Computed values

## vacancy on the C sublattice near the nitrided SiO2/4H-SiC interface on the polar faces, 1.3 Å into the 4H-SiC from interface 1, the Si face, (0001), of 4H-SiC against nitrided SiO2, at a site bonded to 4 Si
DFT-r2SCAN results
remark: one site in one model; one charge is only metastable; the same calculation in HSE06 missed its lab check
transition level above valence band of 4H-SiC (-1/-2): 2.69 eV